First-principles data

Q: What does r2SCAN meta-GGA give for cleavage fracture along a (10-10) sheet of Ni_i defects in AlN (P6_3mc, #186) (wurtzite structure, 1.62 Ni per nm² or 1 per 4 primitive cells of the plane, neutral cell, cut between atomic planes 1.79 Å apart, with Al and N outermost on both sides) (remark: not checked against measurements)?
A: The change in the rigid work of separation per Ni atom (from the pure crystal's) is -1.97 eV, the peak traction (in rigid separation) is 38.3 GPa and the relative change in the peak traction (from the pure crystal's) is -13.9 %.